Crystal  Symmetry  Case  Functional  Remark  Result
Hf on Si's site near the interface of monoclinic HfO2(001) on amorphous SiO2  -  1.6 Å into the amorphous SiO2 from interface 2, at a site bonded to 4 O, Fermi level at the VBM of monoclinic HfO2, against hcp Hf and Si  HISS  one site in one model; includes a wider rearrangement of the stack; a hybrid's energy for a metal is a doubtful reference; not checked against measurements  formation energy (charge -1) 6.38 eV
clean InAs(110) slab  -  C atom (in C2H6Al; bonded to 3 H and Al; C-Al 1.98 Å) of the adsorbed product of the step AlMe3 → AlMe2* + Me*, 0.64 nm⁻² coverage  PBEsol ΔSCF on r2SCAN+rVV10 geometries  not checked against measurements; the product may have lower forms  core-level C 1s binding-energy shift (relative to C bonded to 3 H and Al in gaseous AlMe3) -1.22 eV
amorphous indium gallium zinc oxide with an atomic ratio of In:Ga:Zn = 5:1:6  -  Ga atom (with a share of the trapped electrons; neighbours O at 1.91, 1.92 and 2.02 Å; nearest metal Zn at 2.54 Å; 1.55 Å from the defect) at an O vacancy with one H 2.7 Å away (charge -1; as H on metal; the missing O was bonded to 1 In, 1 Ga and 1 Zn; the metals nearest to the vacant site are Ga at 1.6 Å, Zn at 1.7 Å, In at 2.3 Å, Zn at 3.2 Å and Zn at 3.7 Å)  r2SCAN  not checked against measurements; a learned potential made the glass; it may ionize in a larger cell; metals trap two of the electrons, and in HSE06 such forms are almost never as stable as charge +1; without the cell's charged background, about 0.2 eV higher per unit of positive charge; with the core hole its sign may differ  initial-state Ga 1s binding-energy shift (relative to its element's mean in the defect-free film) -0.01 eV; initial-state Ga 1s binding-energy shift (relative to the same atom without the defect) -0.12 eV
polar o-phase (Pca21) Hf0.5Zr0.5O2 (001) layer between two grounded Si-terminated CoSi2 (001) contacts  -  8 cation planes thick, ordered alloy, fluorite-type CoSi2 strained to fit the film, abrupt single-domain model, polarization counted from cubic fluorite, with 1/2 O removed for each outermost cation at its top interface, polarized away from the top interface, at the interface that the polarization points toward  r2SCAN+rVV10  not checked against measurements; the electrode is strained by up to 5.1%  areal density of contacts from the film's Zr to the electrode's Si 15.1 per nm²; shortest length of contacts from the film's Zr to the electrode's Si 2.83 Å; mean length of contacts from the film's Zr to the electrode's Si 2.93 Å
H-adatom-decorated Ru_W in isolated 1L 2H-WSe2  -  -  r2SCAN+rVV10  -  most stable charge with Fermi level in mid gap 0.00 e
homoepitaxial Nb adatom at a close-packed step on Nb(110)  -  -  r2SCAN+rVV10  this method missed its lab check on barriers; the slab's magnetism may be an artefact  hopping barrier on the upper terrace 0.242 eV; hopping barrier along the step's foot 0.353 eV; barrier for descending the step by exchange, from its upper edge 0.250 eV; Ehrlich-Schwoebel barrier by exchange (descent saddle less terrace saddle) -0.133 eV
amorphous In-Ga oxide (In:Ga = 1:2)  -  O atom (bonded to 1 In and 2 Ga; 3.69 Å from the defect) at interstitial H (charge -1; as a hydroxyl; nearest metals Ga at 2.3 Å, Ga at 2.4 Å, Ga at 2.6 Å, Ga at 3.0 Å and In at 3.3 Å)  LAK on r2SCAN geometries  such values missed their lab check; a learned potential made the glass; metals trap two of the electrons, and in HSE06 such forms are almost never as stable as charge +1  quadrupole coupling C_Q of ¹⁷O 4.48 MHz
monoclinic HfO2(010) film with W(110) top and bottom electrodes and 5.6 × 10¹⁴ cm⁻² of extra oxygen  -  O atom (bonded to 3 Hf at 2.04 to 2.09 Å; 3.0 Å from the defect's centre; 4.4 Å into the monoclinic HfO2(010) from the electrode's outer plane) at Si on Hf's site (2.0 Å into the monoclinic HfO2(010) from the electrode's outer plane) in a stack  LAK ΔSCF on r2SCAN geometries  atoms' shifts narrowly missed their lab check; one small model of the interface; includes a wider rearrangement of the stack; the shift's zero is unsure by a few tenths of an eV  core-level O 1s binding-energy shift (relative to the mean line 3 to 5.5 Å from the metal in the monoclinic HfO2(010) without the defect) -0.31 eV
EtNH2 adsorbed on bare monoclinic HfO2(-111)  -  coverage 0.76 per nm², intact  RPBE-D3//r2SCAN+rVV10  -  adsorption energy (negative if bound) -1.48 eV
gas-phase ligand-exchange reaction GeH2Cl2 + AlH3 → GeH3Cl + AlH2Cl  -  -  transition-state theory with Eckart tunneling on PBE0-D3(BJ)//ωB97X-D3(BJ)  not checked against measurements; overstated, as the saddle lies below the reactants  log10 of the rate constant in cm³ molecule⁻¹ s⁻¹ (100 °C, high-pressure limit) -10.7; log10 of the rate constant in cm³ molecule⁻¹ s⁻¹ (200 °C, high-pressure limit) -11.2; log10 of the rate constant in cm³ molecule⁻¹ s⁻¹ (300 °C, high-pressure limit) -11.5; log10 of the rate constant in cm³ molecule⁻¹ s⁻¹ (400 °C, high-pressure limit) -11.7
reaction SiH3N(CH3)2* → N(CH3)2* + SiH3* on Si-terminated tetragonal MoSi2(112) precovered with 4.0 N(CH3)2 per nm²  -  slab area 1.24 × 10⁻¹⁴ cm² per cell  RPBE//rev-vdW-DF2  the surface itself rearranges; DFT didn't follow the whole path  energy of the transition state relative to the gas-phase reactant 3.58 eV
CH3 adsorbed on Al-terminated Al3Ta(110) precovered with 17.9 Ta per nm²  -  1.4 nm² cell  rev-vdW-DF2  -  shortest bond from adsorbate C to surface Ta 2.31 Å; longest C-H bond length within the adsorbate 1.13 Å
N2H4 on clean Ti(0001)  -  associative (non-dissociative) adsorption at 0.84 nm⁻²  r2SCAN+rVV10  the slab's magnetism is unchecked; the slab's magnetism is probably much exaggerated; at best metastable, as a reacted form is lower in r2SCAN+rVV10  deformation energy of the surface 0.23 eV; deformation energy of the adsorbate 0.15 eV; interaction energy of the deformed adsorbate and surface -1.79 eV; nonlocal dispersion term of the adsorption energy -0.23 eV; zero-point energy change on adsorption 0.05 eV; highest harmonic wavenumber of the adsorbate 3442 cm-1
4H-SiC  P63mc  Ge on Si's site next to Mg on Si's site, on the hexagonal site of Si and the quasi-cubic site of Si, net spin 1 μB at charge -1 and 0 μB at charge -2  DD-r2SCAN  the pair isn't bound at some charges; such values missed their lab check  vertical emission energy if radiative (electron capture at charge -1) 1.71 eV; vertical photoionization energy (electron release from charge -2) 2.49 eV; vertical emission energy if radiative (hole capture at charge -2) 1.01 eV; vertical photoionization energy (hole release from charge -1) 1.79 eV
reaction Rh(acac)(cod)* → Rh(acac)* + cod* on Rh(211) precovered with 5.6 CH3 per nm²  -  1.78 nm² cell, acac: acetylacetonate, cod: 1,5-cyclooctadiene  rev-vdW-DF2  this method missed its lab check on clean surfaces' barriers; the layer rearranges into a higher form than its reference, and a lower one may exist; a lower path may have been missed; DFT didn't follow the whole path  activation barrier from the adsorbed reactant 2.95 eV; energy of the transition state relative to the gas-phase reactant 1.98 eV
Fe_6 cluster on monolayer WS2  -  most stable configuration found, no reaction with the surface  HSE06+D3(BJ)//r2SCAN+rVV10  the same calculation in r2SCAN+rVV10 missed its lab check; rests on an intact structure that is metastable against reacting with the surface  energy to split into adsorbed clusters of 4 and 2 atoms 2.86 eV
Y_1 on clean RuAl(110)  -  -  rev-vdW-DF2  -  distance to the nearest Ru atom (at the easiest hop's saddle) 2.32 Å; height above the clean surface's outermost atom (at the easiest hop's saddle) 2.17 Å; Bader charge (at the easiest hop's saddle) 1.17 e; magnitude of its Hirshfeld spin moment (at the easiest hop's saddle) 0.00 μB
bare, unpassivated (101) surface of the anatase polymorph of TiO2  -  F atom (bonded to Xe) of intact adsorbed XeF2, 0.86 nm⁻² coverage  r2SCAN on r2SCAN+rVV10 geometries  at best metastable, as a reacted form is lower  Bader charge of F (ground state) -0.56 e
Si2N2O  Cmc21  N on O's site next to O on N's site, charge +1, spin 1/2, about C1 symmetry, nucleus: N with 3 Si at 1.71 to 1.73 Å, 2.76 Å from the atom with the most spin  r2SCAN on HSE06 geometries  -  quadrupole coupling eQVzz/h of ¹⁴N -1.80 MHz; net spin on the atom (in its Voronoi cell) 0.043 electrons
gas-phase ligand exchange CrO2Cl2 + Al(N(CH3)2)3 → CrO2(N(CH3)2)Cl + Al(N(CH3)2)2Cl  -  -  transition-state theory with Eckart tunneling on PBE0-D3(BJ)//ωB97X-D3(BJ)  not checked against measurements; part of the path wasn't followed, so the barrier may be higher; overstated, as the saddle lies below the reactants  log10 of the rate constant in cm³ molecule⁻¹ s⁻¹ (100 °C, high-pressure limit) -11.2; log10 of the rate constant in cm³ molecule⁻¹ s⁻¹ (200 °C, high-pressure limit) -12.1; log10 of the rate constant in cm³ molecule⁻¹ s⁻¹ (300 °C, high-pressure limit) -12.7; log10 of the rate constant in cm³ molecule⁻¹ s⁻¹ (400 °C, high-pressure limit) -13.1
CF2 adsorbed on the clean RuO2(110) surface  -  associative (non-dissociative) adsorption at 0.85 nm⁻²  r2SCAN+rVV10  this method missed its lab check; the slab's magnetism is unchecked; the slab's magnetism is probably much exaggerated  adsorption energy (negative if bound) -2.96 eV
a-Y2O3  -  reaction Y-O + H2 → Y-H + H-O of one molecule with one Y-O bond, minimum from a search over such bonds  r2SCAN+rVV10  this method missed its lab check on reaction energies; a learned potential made the glass; the search is unsure in glasses with a metal; the attacked bond doesn't fully break  reaction energy (from the free gas and the empty glass, negative if favourable) -0.11 eV
a-Ga-Zn-O (cation ratio Ga:Zn = 5:1)  -  O atom (bonded to 2 Ga and 1 Zn; 3.82 Å from the defect) at interstitial H (charge -1; as H on metal; nearest metals Ga at 1.5 Å, Zn at 2.1 Å, Ga at 2.5 Å, Ga at 2.8 Å and Ga at 2.9 Å)  HSE06 on r2SCAN geometries  such values missed their lab check; a learned potential made the glass; usually not the lowest form at this charge  quadrupole coupling C_Q of ¹⁷O 6.47 MHz
silicon nitride wet-etch step in which aqueous HF with H3PO4 breaks the Si-N bond of the model cluster Si(NH2)(OH)2-NHSiH3  -  3 extra explicit H2O, [preassociated etchant] = 1 M, associative mechanism  LC-ωPBE-D3(BJ)/SMD//B3LYP-D4  this method missed its lab check; probably overstates the barrier, as another protonated group would leave first; ωB97M-V's Si-N barriers are far below those from measured etch rates  Gibbs energy barrier at 25 °C (largest rise from the reactants or any minimum reached first) 61.3 kJ/mol; log10 of the Eyring rate per bond in s⁻¹ (25 °C, 1 mol/L of preassociated etchant) 2.1
a-Ga-Zn-O (cation ratio Ga:Zn = 2:1)  -  O atom (bonded to 2 Ga and 2 Zn; 3.96 Å from the defect) at interstitial H (charge -1; as a hydroxyl; nearest metals Ga at 2.4 Å, Ga at 2.4 Å, Ga at 2.6 Å, Ga at 2.9 Å and Ga at 3.0 Å)  HSE06 on r2SCAN geometries  such values missed their lab check; a learned potential made the glass; metals trap two of the electrons; includes a lasting rearrangement of the glass; the sign means little, as η is near 1  quadrupole coupling C_Q of ¹⁷O -2.79 MHz
otherwise clean Si0.5Ge0.5(001)-(2×1) coherently strained to Si (−2.0% strain)  -  reaction SiH2CH3* → SiH2* + CH3* (decomposition of an adsorbed fragment; the group's CH3 moves to a surface Si atom that is two bonds from its site, and its Si atom bonds to a surface Ge atom that is two bonds from its site) at the two atoms of one dimer (Si-SiH2CH3 and Si-H), slab model with a 2.36 nm² lateral cell  r2SCAN+rVV10  not checked against measurements; one random arrangement of the alloy; the reference surface relaxed to a lower form  reaction energy (to the product, at the best site found) -0.54 eV
c-In2O3  -  defect pair of N at the O position and Zn at the In position, charge +4, C1 symmetry, local vibrational mode: the 2nd highest of 4 found about its light atoms, mainly a stretch of O-N  r2SCAN  its lab check passed, but had no case like this; the defect has a further local mode, which wasn't calculated  isotope shift of the harmonic wavenumber (¹⁵N in place of ¹⁴N at the defect's N) -27.4 cm-1; isotope shift of the harmonic wavenumber (¹⁸O in place of ¹⁶O at an O 1.25 Å from the defect's N) -24.3 cm-1
gaseous GaMe3(NH3)  -  name: amminetrimethylgallium  binary-encounter-Bethe (BEB) theory on G0W0 levels//ωB97X-D3(BJ)  not checked against measurements  electron-impact ionization rate coefficient (Maxwellian electrons, kT = 2 eV) 5.5e-16 m³/s; electron-impact ionization rate coefficient (Maxwellian electrons, kT = 3 eV) 4e-15 m³/s; electron-impact ionization rate coefficient (Maxwellian electrons, kT = 5 eV) 2.5e-14 m³/s; electron-impact ionization rate coefficient (Maxwellian electrons, kT = 10 eV) 1.2e-13 m³/s
cubic BAs  -  As antisite on the B site, net spin moment: 0 μB for charge +2, 1 μB for charge +1  HSE06  such barriers missed their lab check, and real ones can be far lower  classical capture barrier from the configuration-coordinate curves (hole capture at charge +1) 2.00 eV; Marcus capture barrier (hole capture at charge +1) 1.97 eV
rutile (100) TiO2/SnO2 SL  -  7 + 1 cation layers per period, relaxed at zero stress, P2/m, referred to the ideal rutile unit cell axes  LDA  not checked against measurements; the rutile cell can't hold a distortion that may lower it; functionals disagree on whether it's polar; undoped rutile TiO2 comes out much too soft  ionic polarization from formal charges 0.0 μC/cm²
HfC  Fm-3m, #225  tensile axis ∥ [100], all other σ_ij = 0  r2SCAN  -  Young's modulus (at small strain) 496 GPa
reaction AlH2(Cp)* → AlH(Cp)* + H* on Al-terminated D023-ZrAl3(110)  -  -  RPBE//rev-vdW-DF2  -  activation barrier from the adsorbed reactant 0.34 eV; energy of the transition state relative to the gas-phase reactant -1.21 eV